Calculated properties

Within optB88-vdW//rev-vdW-DF2, the reaction Ir(hfac)(CO)* → Ir(hfac)* + CO* on Ir(111) (hfac: hexafluoroacetylacetonate) (remark: the same calculation in rev-vdW-DF2 missed its lab check) is found to have an activation energy (Ea) relative to the adsorbed reactant state of 0.43 eV. the dissociation of adsorbed SiHCH3 into adsorbed SiCH3 and H on Ru(0001) was studied in RPBE//rev-vdW-DF2 (remark: a bond is so stretched that an adsorbate may be little more than its pieces), where its activation energy (Ea) relative to the adsorbed reactant state equals 0.15 eV. the reaction MoH2Cp2* → MoH2(cyclo[CCHCHCHCH])(Cp)* + H* on Mo(110) precovered with 11.4 H per nm² (1.75 nm² cell) was studied in rev-vdW-DF2 (remark: this method missed its lab check on clean surfaces' barriers; an adsorbed state may be short-lived; the barrier may be far too high, as the path may not begin at the reactant's lowest pose), where its activation energy (Ea) relative to the adsorbed reactant state equals 1.00 eV. CH2CH(ads) → CH2C(ads) + H(ads) on CoSi2(110) with mixed Co/Si termination was studied in optB88-vdW//rev-vdW-DF2 (remark: the same calculation in rev-vdW-DF2 missed its lab check), where its activation energy (Ea) relative to the adsorbed reactant state equals 1.31 eV. Within RPBE//rev-vdW-DF2, the reaction Al(CH3CH(CH2)CH3)2(EtCp)* → Al(CH3CH(CH2)CH3)2* + (EtCp)* on Al/Co-terminated CoAl(110) (remark: the program warned about an electronic state) is found to have an activation energy (Ea) relative to the adsorbed reactant state of 0.18 eV. the reaction Ta((CH3)3CN)(N(CH3)2)3* → Ta((CH3)3CN)(N(CH3)2)2* + N(CH3)2* on N-terminated ε-TaN(10-11) was studied in r²SCAN+rVV10//rev-vdW-DF2 (remark: the same calculation in rev-vdW-DF2 missed its lab check), where its activation energy (Ea) relative to the adsorbed reactant state equals 0.08 eV and its transition-state energy relative to the gas-phase reactant equals -4.51 eV. the reaction Al(N(CH3)2)(C2H5)2* → Al(C2H5)2* + N(CH3)2* on Al-terminated Al3Ta(110) was studied in r²SCAN+rVV10//rev-vdW-DF2 (remark: the same calculation in rev-vdW-DF2 missed its lab check), where its activation energy (Ea) relative to the adsorbed reactant state equals 0.88 eV and its transition-state energy relative to the gas-phase reactant equals -1.45 eV. Within rev-vdW-DF2, SiClF2* -> SiF2* + Cl* on PtSi(011) with Si termination, in the b < a < c setting (remark: this method missed its lab check) is found to have an activation energy (Ea) relative to the adsorbed reactant state of 0.35 eV. CNH(ads) → CN(ads) + H(ads) on CoSi(100) with mixed Co/Si termination was studied in RPBE//rev-vdW-DF2, where its activation energy (Ea) relative to the adsorbed reactant state equals 1.22 eV. hydrogen loss from adsorbed PH3 (PH3* → PH2* + H*) on the Ni/Si-terminated NiSi(010) slab with bulk axes b < a < c was studied in optB88-vdW//rev-vdW-DF2 (remark: the same calculation in rev-vdW-DF2 missed its lab check), where its activation energy (Ea) relative to the adsorbed reactant state equals 0.47 eV and its transition-state energy relative to the gas-phase reactant equals -0.54 eV. the reaction cyclo[CH(SiI)CHCHCHCH]* → cyclo[CH(Si)CHCHCHCH]* + I* on Ni-terminated δ-Ni2Si(100) (axes b < a < c) was studied in r²SCAN+rVV10//rev-vdW-DF2 (remark: the same calculation in rev-vdW-DF2 missed its lab check), where its activation energy (Ea) relative to the adsorbed reactant state equals 0.20 eV. Within r²SCAN+rVV10//rev-vdW-DF2, (CH3)3CNH2* → CH3C(CH2)(CH3)NH2* + H* on the Mo/N-terminated β-Mo2N(001) surface (remark: the same calculation in rev-vdW-DF2 missed its lab check) is found to have an activation energy (Ea) relative to the adsorbed reactant state of 0.68 eV and a transition-state energy relative to the gas-phase reactant of -1.06 eV. Within RPBE//rev-vdW-DF2, the reaction Rh(cyclo[CCHCHCHCH])(CO)2* → Rh(CO)2* + cyclo[CCHCHCHCH]* on Si-terminated MnP-type RhSi(011) (axes b < a < c) is found to have an activation energy (Ea) relative to the adsorbed reactant state of 0.64 eV. Within rev-vdW-DF2, the formation of Rh(CH3C(O)CHC(CH2)O)(acac)2* + H* from Rh(acac)3* on Rh(111) (acac: acetylacetonate) (remark: this method missed its lab check) is found to have an activation energy (Ea) relative to the adsorbed reactant state of 0.39 eV and a transition-state energy relative to the gas-phase reactant of -2.05 eV. the elementary step SiBrI3* + * → SiI3* + Br* on tetragonal WSi2(112) with Si termination was studied in r²SCAN+rVV10//rev-vdW-DF2 (remark: the same calculation in rev-vdW-DF2 missed its lab check; an adsorbate has partly split; the barrier may be far too high, as the path may not begin at the reactant's lowest pose; the saddle is mainly another motion than the bond's breaking; further bonds break past the saddle), where its activation energy (Ea) relative to the adsorbed reactant state equals 1.02 eV. the step Al(acac)Cl_ads → Al(acac)_ads + Cl_ads on the Al/Rh-terminated RhAl(110) slab (acac: acetylacetonate) was studied in RPBE//rev-vdW-DF2 (remark: the top lies below the separated reactants or products), where its activation energy (Ea) relative to the adsorbed reactant state equals -0.49 eV. the reaction cyclo[CH(SiCl)CHCHCHCH]* → cyclo[CH(Si)CHCHCHCH]* + Cl* on Si-terminated C49-TiSi2(021) (axes a < c < b) was studied in RPBE//rev-vdW-DF2, where its activation energy (Ea) relative to the adsorbed reactant state equals 0.73 eV. Within optB88-vdW//rev-vdW-DF2, the bond scission of adsorbed SiI2OCH3 that gives CH3O* and SiI2* on the Si-terminated (10-12) surface of TaSi2 (remark: the same calculation in rev-vdW-DF2 missed its lab check) is found to have an activation energy (Ea) relative to the adsorbed reactant state of 0.24 eV. the reaction AlH3* → AlH2* + H* on Al/Ir-terminated IrAl(110) was studied in RPBE//rev-vdW-DF2 (remark: a bond is so stretched that an adsorbate may be little more than its pieces), where its activation energy (Ea) relative to the adsorbed reactant state equals 0.12 eV. Within optB88-vdW//rev-vdW-DF2, dissociation of adsorbed CH3CH2CH2C into CH3CH2CHC* and H* on Si-terminated Mo3Si(110) (remark: the same calculation in rev-vdW-DF2 missed its lab check) is found to have an activation energy (Ea) relative to the adsorbed reactant state of 0.52 eV. the elementary step CH2CH* + * → CH2C* + H* on tetragonal MoSi2(112) with Si termination was studied in RPBE//rev-vdW-DF2 (remark: the surface itself rearranges), where its activation energy (Ea) relative to the adsorbed reactant state equals 1.30 eV. Within optB88-vdW//rev-vdW-DF2, the reaction Al(N(CH3)2)2(Cp)* → Al(N(CH3)2)(Cp)* + N(CH3)2* on Al-terminated γ-TiAl(110) (remark: the same calculation in rev-vdW-DF2 missed its lab check) is found to have an activation energy (Ea) relative to the adsorbed reactant state of 0.40 eV and a transition-state energy relative to the gas-phase reactant of -2.27 eV. Within RPBE//rev-vdW-DF2, the reaction Al(CH3CH(CH2)CH3)3* → Al(CH3CH(CH2)CH3)2* + CH3CH(CH2)CH3* on Al/Ni-terminated NiAl(110) precovered with 3.0 (Cp) per nm² (1.64 nm² cell) (remark: it may split as it lands; the barrier may be too high, as the path starts above the reactants' lowest state; the saddle has no imaginary mode on a rigid slab; the reactant is unbound in this method, so this means little) is found to have an activation energy (Ea) relative to the adsorbed reactant state of 3.02 eV. the reaction Co(acac)* → Co* + acac* on Co(0001) (acac: acetylacetonate) was studied in r²SCAN+rVV10//rev-vdW-DF2 (remark: the same calculation in rev-vdW-DF2 missed its lab check; the saddle has no imaginary mode on a rigid slab), where its activation energy (Ea) relative to the adsorbed reactant state equals 0.57 eV. Within rev-vdW-DF2, the decomposition of the NH adsorbate to H and N adatoms on silicon-terminated NiSi2(111) (remark: this method missed its lab check) is found to have an activation energy (Ea) relative to the adsorbed reactant state of 1.23 eV. Within optB88-vdW//rev-vdW-DF2, the reaction Al(C2H5)2(Cp)* → Al(C2H5)(Cp)* + C2H5* on Al-terminated θ-CuAl2(001) (remark: the same calculation in rev-vdW-DF2 missed its lab check) is found to have an activation energy (Ea) relative to the adsorbed reactant state of 0.17 eV and a transition-state energy relative to the gas-phase reactant of -0.98 eV. dissociation of adsorbed CH3NCCH2 into CH3NCCH* and H* on Al-terminated RuAl(100) was studied in r²SCAN+rVV10//rev-vdW-DF2 (remark: the same calculation in rev-vdW-DF2 missed its lab check), where its activation energy (Ea) relative to the adsorbed reactant state equals 1.38 eV and its transition-state energy relative to the gas-phase reactant equals -1.10 eV.